First-principles data

a 5-atom Ni cluster on monolayer 1T-PtSe2, lowest heaped or upright form
functional: r2SCAN+rVV10
remark: the heaped form may be barely stable, or a saddle
shortest Ni-Ni internuclear distance in the cluster: 2.30 Å
shortest adsorbate–Se(surface) distance: 2.28 Å
cluster net charge from Bader analysis: 0.88 e
μ_spin(cluster), Hirshfeld: 3.3 μ_B
cluster/support interaction energy with the isolated cluster kept at its adsorbed geometry (positive for attraction): 5.40 eV

cluster of 2 Ni atoms on adsorbate-free Si(100) in the p(2×2) buckled-dimer reconstruction, lowest-energy structure lying parallel to the surface
functional: r2SCAN+rVV10
remark: an atom lies within the surface; the lowest form lies wholly beneath the top layer; the flat form isn't level
shortest Ni-Ni internuclear distance in the cluster: 3.25 Å
shortest adsorbate–Si(surface) distance: 2.28 Å
cluster net charge from Bader analysis: -0.52 e
μ_spin(cluster), Hirshfeld: 0.0 μ_B
cluster/support interaction energy with the isolated cluster kept at its adsorbed geometry (positive for attraction): 8.08 eV